{"formula": "ordered Ga0.5Al0.5F3", "sg": "R-3", "case": "Ti_Al", "xc": "r²SCAN with HSE06 band edges", "transition level above valence band (+1/0) [eV]": 5.61, "transition level below conduction band (+1/0) [eV]": 3.32, "transition level above valence band (0/-1) [eV]": 8.62, "transition level below conduction band (0/-1) [eV]": 0.30}